C [Fd-3m], As on C's site next to N on C's site, charge +1, spin 1/2, about Cs symmetry, nucleus: C with 4 C at 1.53 to 1.55 Å, 2.34 Å from the atom with the most spin by hybrid DFT (HSE06) → principal ¹³C hyperfine value (smallest in size) 21.8 MHz, principal ¹³C hyperfine value (middle in size) 22.4 MHz, principal ¹³C hyperfine value (largest in size) 29.3 MHz, core-polarization part of the isotropic ¹³C hyperfine coupling -1.69 MHz
4H-silicon carbide, S_Si, 4H polytype, charge -1, spin 1/2, on the quasi-cubic site of Si, about Cs symmetry, nucleus: C with 3 Si at 1.86 to 1.88 Å and 1 S at 1.92 Å, with the most spin, mean of 2 alike by hybrid DFT (HSE06) → principal ¹³C hyperfine value (smallest in size) 101 MHz, principal ¹³C hyperfine value (middle in size) 101 MHz, principal ¹³C hyperfine value (largest in size) 153 MHz, core-polarization part of the isotropic ¹³C hyperfine coupling -18.2 MHz